Within DFT-r2SCAN, Zn substituting for Hg in Pd5HgP in P4/mmm (1 in 4) is found to have a lattice constant a of 3.931 Å, a cell parameter along the c axis of 6.991 Å, a ⟨d⟩ from the doped site to its 12 NNs of 2.800 Å and a lattice volume change on a per-atom basis of -1.427 %.

Substitutional Cl on the O site (Cl_O) (6-fold site) in La2CuO4 in Cmce, orthorhombic (1 out of 16) was studied in DFT-r2SCAN, where its lattice constant a equals 5.498 Å, its lattice constant b equals 13.21 Å, its cell parameter along the c axis equals 5.648 Å, its ⟨d⟩ from the doped site to its 2 NNs equals 2.236 Å and its lattice volume change on a per-atom basis equals 7.573 %.

Within DFT-r2SCAN, substitutional Sc on the Hf site (Sc_Hf) in HfPtGa in P-62c, hexagonal (1 out of 12) is found to have a lattice constant a of 7.143 Å, a cell parameter along the c axis of 7.009 Å, a ⟨d⟩ from the doped site to its 15 NNs of 3.097 Å and a lattice volume change on a per-atom basis of 0.040 %.

Substitutional Mn on the Cr site (Mn_Cr) (site 2 of 4) in Ta3WCr8 in P3m1, trigonal (1 out of 24) was studied in DFT-r2SCAN, where its lattice constant a equals 4.841 Å, its cell parameter along the c axis equals 7.950 Å, its ⟨d⟩ from the doped site to its 6 NNs equals 2.430 Å and its lattice volume change on a per-atom basis equals -0.281 %.

Within DFT-r2SCAN, In substituting for Pd in PdCo3SiGe3 in Cm (1 in 4) is found to have a lattice constant a of 11.87 Å, a lattice constant b of 3.546 Å, a cell parameter along the c axis of 5.601 Å, an average nearest-neighbor distance at the doped site of 2.483 Å and a lattice volume change on a per-atom basis of 2.739 %.

Substitutional P on the Sb site (P_Sb) in SrYSb in I4/mmm, tetragonal (x_P = 10%) was studied in DFT-r2SCAN, where its lattice constant a equals 4.802 Å, its cell parameter along the c axis equals 17.17 Å, its ⟨d⟩ from the doped site to its 9 NNs equals 3.277 Å and its lattice volume change on a per-atom basis equals -1.799 %.

Within DFT-r2SCAN, La5PSe4 in I4/mmm is found to have a lattice constant a of 4.310 Å and a cell parameter along the c axis of 30.51 Å.

Within DFT-HSE06, an antimony-on-lutetium substitution in M-type lutetium orthotantalate in C2/c (1 in 4) is found to have a lattice constant a of 6.912 Å, a lattice constant b of 10.92 Å, a cell parameter along the c axis of 5.006 Å, a ⟨d⟩ from the doped site to its 8 NNs of 2.429 Å and a lattice volume change on a per-atom basis of 1.919 %.